Calculated properties

Task: estimate the r2SCAN meta-GGA result for Ti4PtNiAl6 in Imm2 (+1% biaxial strain in the (001) plane).
Answer: average DOS within approximately ±0.4 eV of the Fermi level 0.668 states/eV per atom, strain-induced change in total energy 2.276 meV/atom and mean in-plane stress σ∥ (positive = tensile) 2.246 GPa

Q: What does SOGGA11 give for Ti3GeN2 in P63/mmc?
A: The average DOS within approximately ±0.4 eV of the Fermi level is 0.522 states/eV per atom.

Q: What does vdW-DF3-opt1 give for Al6RhRu5 in Cmmm?
A: The average DOS within approximately ±0.4 eV of the Fermi level is 0.667 states/eV per atom.

Task: estimate the r2SCAN meta-GGA result for In5BN5As in Cm.
Answer: average DOS within approximately ±0.4 eV of the Fermi level 0.078 states/eV per atom